First-principles data

crystal; symmetry; system; method; result
tetragonal CuMnFeS4 (100); P4_122; top layer 2 S, then 2 Fe and, on the other side, top layer Cu2MnFeS4, then 2 S and 2 Mn; r2SCAN; "mean surface energy 0.71 J/m²; mean tensile surface stress averaged over directions 0.5 N/m"
tetragonal ordered Mg0.5Zn0.5SnAs2 (110); I-4; top layer ZnSnAs2, then As and, on the other side, top layer As, then MgSn; r²SCAN+rVV10; "mean surface energy 0.77 J/m²; mean tensile surface stress averaged over directions 0.6 N/m"
cubic Ti7MoN8 (111); Fm-3m; top layer a half layer of Ti, then 4 N; r2SCAN; "mean surface energy 3.06 J/m²; mean tensile surface stress averaged over directions -0.4 N/m"
IrCuZn2; P4/mmm; (100) surface, ending in IrZn over CuZn and, on the other side, ending in CuZn over IrZn; r2SCAN; "mean surface energy 1.89 J/m²; mean tensile surface stress averaged over directions 2.4 N/m"
monoclinic Y2Sc3Rh2 (100); C2/m; top layer Sc, then Sc and YRh and, on the other side, top layer Sc, then YRh; r2SCAN; "mean surface energy 1.10 J/m²; mean tensile surface stress averaged over directions 0.7 N/m"
ZrCo2Si2; I4/mmm; (101) surface, ending in Co over Si and, on the other side, ending in Zr over Co; r2SCAN; "mean surface energy 2.77 J/m²; mean tensile surface stress averaged over directions 1.1 N/m"
orthorhombic TiW4B6 (110); Cmmm; top layer a half layer of B, then Ti and, on the other side, top layer a half layer of B, then W, B and W; r2SCAN; "mean surface energy 3.55 J/m²; mean tensile surface stress averaged over directions 4.0 N/m"
cubic MgAl7 (111); Fm-3m; top layer 4 Al, then MgAl3 and, on the other side, top layer MgAl3, then 4 Al; r2SCAN; "mean surface energy 0.88 J/m²; mean tensile surface stress averaged over directions 1.5 N/m"
theta-Ni2Si; P63/mmc; (0001) surface, ending in NiSi over Ni and, on the other side, ending in Ni over NiSi; r2SCAN; "mean surface energy 1.93 J/m²; mean tensile surface stress averaged over directions 1.5 N/m"
orthorhombic ordered Ga0.75Al0.25 (110); Cmmm; top layer GaAl, then 2 Ga and, on the other side, top layer 2 Ga, then GaAl; r2SCAN; "mean surface energy 0.49 J/m²; mean tensile surface stress averaged over directions 1.4 N/m"
LaPtGa2Al; Imm2; (011) surface, ending in La over Al and, on the other side, ending in Ga over Ga and Pt; r2SCAN; "mean surface energy 1.39 J/m²; mean tensile surface stress averaged over directions 1.5 N/m"
SrLaPd4In2; P-6m2; (10-10) surface, ending in half a plane of In over SrPd2 and, on the other side, ending in half a plane of In over LaPd2; r2SCAN; "mean surface energy 1.09 J/m²; mean tensile surface stress averaged over directions 0.9 N/m"
orthorhombic NdRhSi2 (010); Cmcm; top layer a half layer of Si, then Nd and, on the other side, top layer a half layer of Si, then Si; r2SCAN; "mean surface energy 1.71 J/m²; mean tensile surface stress averaged over directions 0.3 N/m"
Y5PTe5; C2/m; (001) surface, ending in Te over Y and Te and, on the other side, ending in Te over Te and Y; r²SCAN+rVV10; "mean surface energy 0.77 J/m²; mean tensile surface stress averaged over directions 0.7 N/m"
tetragonal ordered Ta0.2Nb0.8Mo (001); P4/mmm; top layer a half layer of Nb, then Mo and Ta and, on the other side, top layer a half layer of Nb, then Mo, Nb, Mo, Nb, Mo and Nb; r2SCAN; "mean surface energy 3.40 J/m²; mean tensile surface stress averaged over directions 2.4 N/m"
Ba8Bi4O17; P1; (100) surface, ending in BaO over Bi and, on the other side, ending in O over BaO2; r2SCAN; "mean surface energy 0.64 J/m²; mean tensile surface stress averaged over directions 0.5 N/m"
SrRuO3; I4/mcm; (001) surface, ending in RuO2 over SrO and, on the other side, ending in SrO over RuO2; r2SCAN; "mean surface energy 1.24 J/m²; mean tensile surface stress averaged over directions 2.1 N/m"
hexagonal Sc6FeTe2 (11-20); P-62m; top layer 2 Sc, then FeTe2 and, on the other side, top layer Sc, then 2 Sc; r2SCAN; "mean surface energy 0.95 J/m²; mean tensile surface stress averaged over directions 0.8 N/m"
Zr3CoNiIrAl3; P-6; (11-20) surface, ending in 2 Al over CoNiIr and, on the other side, ending in Al over Zr; r2SCAN; "mean surface energy 2.09 J/m²; mean tensile surface stress averaged over directions 1.8 N/m"
cubic VCrMnAl (100); F-43m; top layer CrMn, then VAl and, on the other side, top layer VAl, then CrMn; r2SCAN; "mean surface energy 2.13 J/m²; mean tensile surface stress averaged over directions 1.1 N/m"
cubic Ni3Al7 (100); Im-3m; top layer 2 Al, then NiAl4 and, on the other side, top layer NiAl4, then Ni4Al4; r2SCAN; "mean surface energy 1.77 J/m²; mean tensile surface stress averaged over directions 1.4 N/m"
tetragonal La6Co13Sn (101); I4/mcm; top layer Co, then La and, on the other side, top layer La, then Co and Co; r2SCAN; "mean surface energy 1.44 J/m²; mean tensile surface stress averaged over directions 1.0 N/m"
tetragonal Pd2OCl2 (101); I4_1/amd; top layer Cl, then Pd and, on the other side, top layer Cl, then O; r2SCAN; "mean surface energy 0.59 J/m²; filled surface states above valence top 0.33 eV; mean tensile surface stress averaged over directions 0.3 N/m"
cubic MgSi23 (100); Pm-3n; top layer 2 Si, then 4 Si and, on the other side, top layer MgSi6, then 2 Si; r2SCAN; "mean surface energy 1.16 J/m²; mean tensile surface stress averaged over directions -0.7 N/m"